First-principles data

Ca₂Sr₃Ge₂N₆(111̄) surface (C2/c) | r2SCAN | ionization potential: 2.7 eV